Computed values

formula, space group, method, enthalpy of formation [eV atom⁻¹]
SnTlCsF6, P312, r2SCAN, -2.7
ZnCo2Sc2, Immm, PET-OMat-S (machine-learned potential), -0.4